Computed values

Within r²SCAN, rhombohedral indium chromium oxide InCrO$_2$(11-20) (R-3m, #166) (6.0 Å slab) is found to have a mean distance to the nearest neighbour of 1.993 Å, a distance between the film's outermost nuclei of 4.458 Å and a shortest distance between two atoms of 1.871 Å.
Within r²SCAN, cubic Nb-Ni-Cu-Al compound NbNiCuAl(110) (F-43m, #216) (4.2 Å slab) is found to have a mean distance to the nearest neighbour of 2.490 Å, a distance between the film's outermost nuclei of 2.870 Å and a shortest distance between two atoms of 2.378 Å.
Within r²SCAN, hexagonal Y-Rh-In compound YRhIn(10-10) (P-62m, #189) (6.4 Å slab) is found to have a mean distance to the nearest neighbour of 2.767 Å, a distance between the film's outermost nuclei of 4.893 Å and a shortest distance between two atoms of 2.696 Å.
Within GGA-PBEsol, a (101) film of Rh-Sn compound RhSn$_2$ (approx. thickness 11 Å, Pb instead of the outermost Sn) is found to have a mean distance to the nearest neighbour of 2.701 Å, a height between the outermost atoms of 9.531 Å and a distance from a replaced site to the nearest atom of the rest of the film of 2.782 Å.
Within GGA-PBEsol, a (110) film of Mg-Sc-Ir compound MgSc$_2$Ir (≈9-Å-thick layer with the outermost Ir substituted by Rh, indices in the ordered crystal's lattice basis) is found to have a mean distance to the nearest neighbour of 2.744 Å, a height between the outermost atoms of 6.903 Å and a distance from a replaced site to the nearest atom of the rest of the film of 2.587 Å.
Within r²SCAN, tetragonal ordered Hf$_{0.8}$Ti$_{0.2}$N(100) (I4/m, #87) (10.6 Å slab) is found to have a mean distance to the nearest neighbour of 2.151 Å, a distance between the film's outermost nuclei of 9.995 Å and a shortest distance between two atoms of 2.062 Å.
Within GGA-PBEsol, a (001) film of TaRh2 (about 12 Å thick, with Ir for the outermost Rh) is found to have a mean distance to the nearest neighbour of 2.578 Å, a height between the outermost atoms of 10.75 Å and a distance from a replaced site to the nearest atom of the rest of the film of 2.499 Å.
Within r²SCAN, the (101) surface of AgCu9 (P4/mmm) (7.7 Å film) is found to have a mean distance to the nearest neighbour of 2.470 Å, a distance between the film's outermost nuclei of 6.837 Å and a shortest distance between two atoms of 2.432 Å.
A sheet of monoclinic AuPS$_2$ (Pm, #6) (3 monolayers) was studied in HSE06+D3, where its mean distance to the nearest neighbour equals 2.102 Å, its height between the outermost atoms equals 13.34 Å and its mean spacing of the layers equals 5.207 Å.
Within r²SCAN, tetragonal calcium rhodium gallium germanide CaRh$_2$GaGe(100) (P4/nmm, #129) (6.2 Å slab) is found to have a mean distance to the nearest neighbour of 2.553 Å, a distance between the film's outermost nuclei of 4.342 Å and a shortest distance between two atoms of 2.391 Å.
orthorhombic barium strontium magnesium arsenide BaSrMgAs$_2$(100) (Cmc2$_1$, #36) (6.8 Å slab) was studied in HSE06, where its mean distance to the nearest neighbour equals 2.808 Å, its distance between the film's outermost nuclei equals 4.874 Å and its shortest distance between two atoms equals 2.560 Å.
Within GGA-PBEsol, trigonal SnCsSbBr$_6$(11-20) (P312, #149) (3.7 Å slab) is found to have a mean distance to the nearest neighbour of 2.761 Å, a distance between the film's outermost nuclei of 3.848 Å and a shortest distance between two atoms of 2.639 Å.